V7Sn (space group I4/mmm), (1 0 0) slab, 4.3 Å film
functional: r²SCAN
mean nearest-neighbour distance: 2.306 Å
separation of the film's two opposite outermost atomic planes: 3.217 Å
minimum distance between any two atoms: 2.216 Å